Computed values

* amorphous B47N41H12 at 2.816 g/cm³: r2SCAN+rVV10 (remark: a learned potential made the glass; the glass is under strong stress; this method failed its lab check; its conductivities tend to be low) thermal conductivity at 100 K from Allen-Feldman theory 0.445 W/m-K, thermal conductivity at 150 K from Allen-Feldman theory 0.839 W/m-K, thermal conductivity at 200 K from Allen-Feldman theory 1.23 W/m-K, thermal conductivity at 250 K from Allen-Feldman theory 1.59 W/m-K, thermal conductivity at 400 K from Allen-Feldman theory 2.33 W/m-K, thermal conductivity at 500 K from Allen-Feldman theory 2.63 W/m-K
* non-crystalline (HfO2)0.388(ZrO2)0.362(La2O3)0.131(Nb2O5)0.119: r2SCAN+rVV10 (remark: a learned potential made the glass; this method failed its lab check; its conductivities tend to be low) thermal conductivity at 100 K from Allen-Feldman theory 0.416 W/m-K, thermal conductivity at 150 K from Allen-Feldman theory 0.569 W/m-K, thermal conductivity at 200 K from Allen-Feldman theory 0.681 W/m-K, thermal conductivity at 250 K from Allen-Feldman theory 0.761 W/m-K, thermal conductivity at 400 K from Allen-Feldman theory 0.888 W/m-K, thermal conductivity at 500 K from Allen-Feldman theory 0.927 W/m-K
* amorphous Zr2Al2O7: r2SCAN+rVV10 (remark: a learned potential made the glass; this method failed its lab check; its conductivities tend to be low) thermal conductivity at 100 K from Allen-Feldman theory 0.481 W/m-K, thermal conductivity at 150 K from Allen-Feldman theory 0.716 W/m-K, thermal conductivity at 200 K from Allen-Feldman theory 0.894 W/m-K, thermal conductivity at 250 K from Allen-Feldman theory 1.02 W/m-K, thermal conductivity at 400 K from Allen-Feldman theory 1.24 W/m-K, thermal conductivity at 500 K from Allen-Feldman theory 1.31 W/m-K
* non-crystalline Ge18As41Te41 (at.%): r2SCAN+rVV10 (remark: a learned potential made the glass; this method failed its lab check; its conductivities tend to be low) thermal conductivity at 100 K from Allen-Feldman theory 0.123 W/m-K, thermal conductivity at 150 K from Allen-Feldman theory 0.129 W/m-K, thermal conductivity at 200 K from Allen-Feldman theory 0.131 W/m-K, thermal conductivity at 250 K from Allen-Feldman theory 0.132 W/m-K, thermal conductivity at 400 K from Allen-Feldman theory 0.134 W/m-K, thermal conductivity at 500 K from Allen-Feldman theory 0.134 W/m-K
* non-crystalline C69Si31 (mass density 2.896 g cm⁻³): r2SCAN+rVV10 (remark: a learned potential made the glass; this method failed its lab check; its conductivities tend to be low) thermal conductivity at 100 K from Allen-Feldman theory 0.461 W/m-K, thermal conductivity at 150 K from Allen-Feldman theory 0.760 W/m-K, thermal conductivity at 200 K from Allen-Feldman theory 0.985 W/m-K, thermal conductivity at 250 K from Allen-Feldman theory 1.15 W/m-K, thermal conductivity at 400 K from Allen-Feldman theory 1.41 W/m-K, thermal conductivity at 500 K from Allen-Feldman theory 1.49 W/m-K
* non-crystalline (La2O3)0.493(BaO)0.507: r2SCAN+rVV10 (remark: a learned potential made the glass; this method failed its lab check; its conductivities tend to be low) thermal conductivity at 600 K from Allen-Feldman theory 0.651 W/m-K
* non-crystalline Sb32Te55Se13 (at.%): r2SCAN+rVV10 (remark: a learned potential made the glass; this method failed its lab check; its conductivities tend to be low) thermal conductivity at 600 K from Allen-Feldman theory 0.156 W/m-K
* non-crystalline (ZnO)0.474(SnO2)0.37(Ga2O3)0.156: r2SCAN+rVV10 (remark: a learned potential made the glass; this method failed its lab check; its conductivities tend to be low) thermal conductivity at 100 K from Allen-Feldman theory 0.439 W/m-K, thermal conductivity at 150 K from Allen-Feldman theory 0.578 W/m-K, thermal conductivity at 200 K from Allen-Feldman theory 0.672 W/m-K, thermal conductivity at 250 K from Allen-Feldman theory 0.737 W/m-K, thermal conductivity at 400 K from Allen-Feldman theory 0.839 W/m-K, thermal conductivity at 500 K from Allen-Feldman theory 0.870 W/m-K
* non-crystalline SiO2–GeO2 (95 mol% SiO2, 5 mol% GeO2): r2SCAN+rVV10 (remark: a learned potential made the glass; the cells have voids; this method failed its lab check; its conductivities tend to be low) thermal conductivity at 600 K from Allen-Feldman theory 1.09 W/m-K
* non-crystalline (Ta2O5)0.342(TiO2)0.658: r2SCAN+rVV10 (remark: a learned potential made the glass; this method failed its lab check; its conductivities tend to be low) thermal conductivity at 600 K from Allen-Feldman theory 0.969 W/m-K
* non-crystalline Si60H27C13 (mass density 1.908 g cm⁻³): r2SCAN+rVV10 (remark: a learned potential made the glass; the alloy has partly unmixed; this method failed its lab check; its conductivities tend to be low) thermal conductivity at 600 K from Allen-Feldman theory 0.557 W/m-K
* non-crystalline As22Te66Se12 (at.%): r2SCAN+rVV10 (remark: a learned potential made the glass; this method failed its lab check; its conductivities tend to be low) thermal conductivity at 100 K from Allen-Feldman theory 0.131 W/m-K, thermal conductivity at 150 K from Allen-Feldman theory 0.135 W/m-K, thermal conductivity at 200 K from Allen-Feldman theory 0.137 W/m-K, thermal conductivity at 250 K from Allen-Feldman theory 0.138 W/m-K, thermal conductivity at 400 K from Allen-Feldman theory 0.139 W/m-K, thermal conductivity at 500 K from Allen-Feldman theory 0.139 W/m-K
* non-crystalline HfO2–SiO2–ZrO2 (47 mol% HfO2, 31 mol% SiO2, 22 mol% ZrO2): r2SCAN+rVV10 (remark: a learned potential made the glass; this method failed its lab check; its conductivities tend to be low) thermal conductivity at 600 K from Allen-Feldman theory 0.872 W/m-K
* non-crystalline (ZrO2)0.667(La2O3)0.235(BaO)0.099: r2SCAN+rVV10 (remark: a learned potential made the glass; this method failed its lab check; its conductivities tend to be low) thermal conductivity at 100 K from Allen-Feldman theory 0.414 W/m-K, thermal conductivity at 150 K from Allen-Feldman theory 0.562 W/m-K, thermal conductivity at 200 K from Allen-Feldman theory 0.663 W/m-K, thermal conductivity at 250 K from Allen-Feldman theory 0.731 W/m-K, thermal conductivity at 400 K from Allen-Feldman theory 0.833 W/m-K, thermal conductivity at 500 K from Allen-Feldman theory 0.862 W/m-K
* non-crystalline SnO2–WO3–Ga2O3 (82.3 mol% SnO2, 13.5 mol% WO3, 4.2 mol% Ga2O3): r2SCAN+rVV10 (remark: a learned potential made the glass; this method failed its lab check; its conductivities tend to be low) thermal conductivity at 600 K from Allen-Feldman theory 0.825 W/m-K
* non-crystalline (Ta2O5)0.291(TiO2)0.397(SiO2)0.278(La2O3)0.033: r2SCAN+rVV10 (remark: a learned potential made the glass; this method failed its lab check; its conductivities tend to be low) thermal conductivity at 600 K from Allen-Feldman theory 0.880 W/m-K
* non-crystalline Si0.59Al0.41O0.74N0.71: r2SCAN+rVV10 (remark: a learned potential made the glass; this method failed its lab check; its conductivities tend to be low) thermal conductivity at 600 K from Allen-Feldman theory 1.57 W/m-K
* non-crystalline (Ta2O5)0.468(Y2O3)0.333(SiO2)0.198: r2SCAN+rVV10 (remark: a learned potential made the glass; this method failed its lab check; its conductivities tend to be low) thermal conductivity at 100 K from Allen-Feldman theory 0.384 W/m-K, thermal conductivity at 150 K from Allen-Feldman theory 0.518 W/m-K, thermal conductivity at 200 K from Allen-Feldman theory 0.614 W/m-K, thermal conductivity at 250 K from Allen-Feldman theory 0.684 W/m-K, thermal conductivity at 400 K from Allen-Feldman theory 0.800 W/m-K, thermal conductivity at 500 K from Allen-Feldman theory 0.837 W/m-K
* non-crystalline As29Sb33S38 (at.%): r2SCAN+rVV10 (remark: a learned potential made the glass; this method failed its lab check; its conductivities tend to be low) thermal conductivity at 100 K from Allen-Feldman theory 0.141 W/m-K, thermal conductivity at 150 K from Allen-Feldman theory 0.153 W/m-K, thermal conductivity at 200 K from Allen-Feldman theory 0.158 W/m-K, thermal conductivity at 250 K from Allen-Feldman theory 0.161 W/m-K, thermal conductivity at 400 K from Allen-Feldman theory 0.165 W/m-K, thermal conductivity at 500 K from Allen-Feldman theory 0.166 W/m-K
* non-crystalline (ZrO2)0.543(HfO2)0.309(Lu2O3)0.064(TiO2)0.085: r2SCAN+rVV10 (remark: a learned potential made the glass; this method failed its lab check; its conductivities tend to be low) thermal conductivity at 600 K from Allen-Feldman theory 1.06 W/m-K
* non-crystalline In2O3–ZnO (81.8 mol% In2O3, 18.2 mol% ZnO): r2SCAN+rVV10 (remark: a learned potential made the glass; this method failed its lab check; its conductivities tend to be low) thermal conductivity at 100 K from Allen-Feldman theory 0.450 W/m-K, thermal conductivity at 150 K from Allen-Feldman theory 0.585 W/m-K, thermal conductivity at 200 K from Allen-Feldman theory 0.677 W/m-K, thermal conductivity at 250 K from Allen-Feldman theory 0.740 W/m-K, thermal conductivity at 400 K from Allen-Feldman theory 0.833 W/m-K, thermal conductivity at 500 K from Allen-Feldman theory 0.860 W/m-K
* non-crystalline Ge9Te84S7 (at.%): r2SCAN+rVV10 (remark: a learned potential made the glass; this method failed its lab check; its conductivities tend to be low) thermal conductivity at 600 K from Allen-Feldman theory 0.133 W/m-K
* non-crystalline In5Ge23Te72 (at.%): r2SCAN+rVV10 (remark: a learned potential made the glass; this method failed its lab check; its conductivities tend to be low) thermal conductivity at 100 K from Allen-Feldman theory 0.120 W/m-K, thermal conductivity at 150 K from Allen-Feldman theory 0.124 W/m-K, thermal conductivity at 200 K from Allen-Feldman theory 0.126 W/m-K, thermal conductivity at 250 K from Allen-Feldman theory 0.127 W/m-K, thermal conductivity at 400 K from Allen-Feldman theory 0.128 W/m-K, thermal conductivity at 500 K from Allen-Feldman theory 0.128 W/m-K
* non-crystalline Ga2O3–ZrO2 (70.9 mol% Ga2O3, 29.1 mol% ZrO2): r2SCAN+rVV10 (remark: a learned potential made the glass; this method failed its lab check; its conductivities tend to be low) thermal conductivity at 600 K from Allen-Feldman theory 1.08 W/m-K
* Ta2O5-Al2O3-TiO2 glass (29.1 mol% TiO2 and 24.8 mol% Al2O3, balance Ta2O5): r2SCAN+rVV10 (remark: a learned potential made the glass; this method failed its lab check; its conductivities tend to be low) thermal conductivity at 600 K from Allen-Feldman theory 0.930 W/m-K
* non-crystalline In2O3–SiO2 (90.5 mol% In2O3, 9.5 mol% SiO2): r2SCAN+rVV10 (remark: a learned potential made the glass; this method failed its lab check; its conductivities tend to be low) thermal conductivity at 600 K from Allen-Feldman theory 0.847 W/m-K
* non-crystalline (ZnO)0.74(SiO2)0.26: r2SCAN+rVV10 (remark: a learned potential made the glass; this method failed its lab check; its conductivities tend to be low) thermal conductivity at 600 K from Allen-Feldman theory 0.739 W/m-K
* non-crystalline Ge49Sb15S36 (at.%): r2SCAN+rVV10 (remark: a learned potential made the glass; this method failed its lab check; its conductivities tend to be low) thermal conductivity at 600 K from Allen-Feldman theory 0.228 W/m-K
* non-crystalline ZnO–Ga2O3–In2O3 (55.1 mol% ZnO, 25.4 mol% Ga2O3, 19.6 mol% In2O3): r2SCAN+rVV10 (remark: a learned potential made the glass; this method failed its lab check; its conductivities tend to be low) thermal conductivity at 100 K from Allen-Feldman theory 0.452 W/m-K, thermal conductivity at 150 K from Allen-Feldman theory 0.584 W/m-K, thermal conductivity at 200 K from Allen-Feldman theory 0.672 W/m-K, thermal conductivity at 250 K from Allen-Feldman theory 0.731 W/m-K, thermal conductivity at 400 K from Allen-Feldman theory 0.822 W/m-K, thermal conductivity at 500 K from Allen-Feldman theory 0.848 W/m-K
* non-crystalline Hf0.78Y0.22O0.81N0.72: r2SCAN+rVV10 (remark: a learned potential made the glass; this method failed its lab check; its conductivities tend to be low) thermal conductivity at 100 K from Allen-Feldman theory 0.411 W/m-K, thermal conductivity at 150 K from Allen-Feldman theory 0.549 W/m-K, thermal conductivity at 200 K from Allen-Feldman theory 0.653 W/m-K, thermal conductivity at 250 K from Allen-Feldman theory 0.729 W/m-K, thermal conductivity at 400 K from Allen-Feldman theory 0.851 W/m-K, thermal conductivity at 500 K from Allen-Feldman theory 0.888 W/m-K
* amorphous In50Hf26Zr24 oxide: r2SCAN+rVV10 (remark: a learned potential made the glass; this method failed its lab check; its conductivities tend to be low) thermal conductivity at 100 K from Allen-Feldman theory 0.443 W/m-K, thermal conductivity at 150 K from Allen-Feldman theory 0.604 W/m-K, thermal conductivity at 200 K from Allen-Feldman theory 0.721 W/m-K, thermal conductivity at 250 K from Allen-Feldman theory 0.803 W/m-K, thermal conductivity at 400 K from Allen-Feldman theory 0.930 W/m-K, thermal conductivity at 500 K from Allen-Feldman theory 0.968 W/m-K
* non-crystalline SiO2–ZnO (94 mol% SiO2, 6 mol% ZnO): r2SCAN+rVV10 (remark: a learned potential made the glass; the cells have voids; this method failed its lab check; its conductivities tend to be low) thermal conductivity at 100 K from Allen-Feldman theory 0.442 W/m-K, thermal conductivity at 150 K from Allen-Feldman theory 0.613 W/m-K, thermal conductivity at 200 K from Allen-Feldman theory 0.734 W/m-K, thermal conductivity at 250 K from Allen-Feldman theory 0.822 W/m-K, thermal conductivity at 400 K from Allen-Feldman theory 0.982 W/m-K, thermal conductivity at 500 K from Allen-Feldman theory 1.04 W/m-K